Task: estimate the harmonic transition-state theory on optB88-vdW//rev-vdW-DF2 result for the Langmuir–Hinshelwood step cyclo[C(C(C)(CH2))CCHC(CH3)(O)CHCH](a) + O(a) → cyclo[C(C(C)(CH2))CCC(CH3)(O)CHCH](a) + OH(a) over Ru(10-11) (remark: the same calculation in rev-vdW-DF2 missed its lab check on barriers; the barrier may be too low, as DFT didn't follow the whole path).
Answer: log10 of the forward rate constant in s⁻¹ (200 °C, per site at unit coverages) -2.3, log10 of the forward rate constant in s⁻¹ (300 °C, per site at unit coverages) 0.5, log10 of the forward rate constant in s⁻¹ (400 °C, per site at unit coverages) 2.4 and log10 of the backward rate constant in s⁻¹ (300 °C, per site at unit coverages) 4.3

Task: estimate the r2SCAN+rVV10 result for the reaction SiMe3(NMe2) → SiMe3* + NMe2* (opening one of the surface's Si-O bonds; SiMe3(NMe2) = (dimethylamino)trimethylsilane) on alpha-cristobalite SiO2(101) with 4.9 surface OCH3 sites/nm² (1.63 nm² of surface per supercell) (remark: this method missed its lab check on barriers; a lower path may exist).
Answer: transition-state energy (relative to the separated reactants) 2.57 eV

Task: estimate the PBEsol on r2SCAN+rVV10 geometries result for V_O point defect at the 180° DW on (100) in o-ZrO2 (Pca2_1) (with the tetragonal pattern reversed and the polar layers in register, charge 0, defect at (0.25, 0.75, 0.25) of the non-polar parent's cell, 3-fold O site, one defect per 51 Å² of wall, wall moving with oxygen crossing the cation plane) (remark: not checked against measurements).
Answer: barrier for the same area of wall without the defect 0.086 eV

Q: What does LAK on r2SCAN geometries give for a Ga atom (bonded to 5 O; 2.69 Å from the defect) at interstitial H (charge +1; as a hydroxyl; nearest metals Ga at 2.3 Å, Ga at 2.4 Å, Ga at 2.5 Å, Ga at 2.7 Å and Ga at 3.1 Å) in non-crystalline Ga2O3 (remark: such values missed their lab check; a learned potential made the glass)?
A: The quadrupole coupling C_Q of ⁷¹Ga is -17.2 MHz.

Q: What does DFT (r2SCAN) give for the coherent twin boundary on (111) in Al in Fm-3m (remark: rough)?
A: The expansion normal to the fault is 0.02 Å.

Task: estimate the harmonic transition-state theory on r2SCAN+rVV10//rev-vdW-DF2 result for MoF6* + SiI3* → MoF5* + SiFI3* on Mo3Si(110) (Si termination) (remark: the same calculation in rev-vdW-DF2 missed its lab check on barriers; further bonds break past the saddle).
Answer: log10 of the forward rate constant in s⁻¹ (200 °C, per site at unit coverages) -4.6, log10 of the forward rate constant in s⁻¹ (300 °C, per site at unit coverages) -1.7, log10 of the forward rate constant in s⁻¹ (400 °C, per site at unit coverages) 0.3 and log10 of the backward rate constant in s⁻¹ (300 °C, per site at unit coverages) -9.7

Q: What does rev-vdW-DF2 give for Al in place of one Si atom in the top plane of the Ru/Si-terminated CsCl-type RuSi(110) surface?
A: The height of Al above the clean surface's top atoms is 0.14 Å, the displacement of Al from the lattice site is 0.14 Å, the distance from Al to the nearest Ru is 2.62 Å, the distance from Al to the nearest Si is 2.86 Å, the Bader charge of Al is 1.50 e and the largest displacement of a host atom is 0.08 Å.

Q: What does TASK on r2SCAN geometries give for rhombohedral InGaZnO4 (R3m) with Al substituting for 25% of the Zn (3.1×10²¹ dopants per cm³) (host crystal with unmixed Ga and Zn layers at its undoped r2SCAN lattice constants, regularly spaced neutral dopants, without spin-orbit effects) (remark: not checked against measurements)?
A: The dopant scattering potential for electrons (rms matrix element times cell volume, between states 1.12 Å⁻¹ apart and 2.69 eV from the band edge) is 7 eV Å³.